Calculated properties

Calculations on ordered Zn0.25Cd0.75O [P-43m] ((001) in-plane biaxial strain of +1%) with r2SCAN+rVV10 yield a strain energy Es of 0.358 meV atom⁻¹ and an average of the two in-plane principal stresses (tension taken as positive) of 0.384 GPa.